Simulation summary

hybrid DFT (HSE06) run on ordered CdS₀.₅Se₀.₅ in P3m1, no. 156, +3% biaxial strain in the (11-20) plane finished: theoretical band gap Eg = 1.15 eV
DFT-PBE run on In2GaAlO6 in R3 finished: theoretical band gap Eg = 2.01 eV
AM05 run on cubic barium tin oxide in Pm3̄m, no. 221 finished: theoretical band gap Eg = 0.24 eV [lab value: band gap = 3.0 eV (cubic perovskite, indirect, approximate)]
vdW-DF-cx run on SiGe5N8 in Pm finished: theoretical band gap Eg = 2.55 eV